Calculated properties

Q: What does PBE give for hexagonal TiAs (P63/mmc, hexagonal)?
A: The atomic volume is 17.5 Å³/atom.